Simulation summary

r²SCAN run on Ba3Nb10O20 (P2/m) finished: calculated density = 6.53 g/cm^3, energy relative to competing phases = 41 meV/atom, cohesive energy Ec = 6.70 eV atom⁻¹, Fermi-level density of states = 0.20 per eV per atom
r²SCAN run on CaAuSb (P63/mmc, No. 194) finished: calculated density = 7.74 g/cm^3, energy relative to competing phases = 6 meV/atom, cohesive energy Ec = 3.60 eV atom⁻¹, Fermi-level density of states = 0.03 per eV per atom
r²SCAN+rVV10 run on PbS2 (I4/mcm, No. 140) finished: calculated density = 6.42 g/cm^3, energy relative to competing phases = 27 meV/atom, cohesive energy Ec = 3.51 eV atom⁻¹
r²SCAN run on 1T-Nb2CS2 (P-3m1, No. 164) finished: calculated density = 5.24 g/cm^3, Fermi-level density of states = 0.29 per eV per atom